{"formula": "Cu3Au-type Pt3Ti", "case": "substitutional lutetium on the titanium site (Lu_Ti), 1 out of 8", "xc": "LDA", "remark": "doubtful", "density of states within about 0.4 eV of the Fermi level [states/eV per atom]": 0.587}
{"formula": "GaInNi6", "sg": "P4/mmm", "xc": "BEEF-vdW", "density of states within about 0.4 eV of the Fermi level [states/eV per atom]": 0.983, "spin polarisation near the Fermi level [%]": -29.82, "largest spin moment on one atom [μB]": 0.349}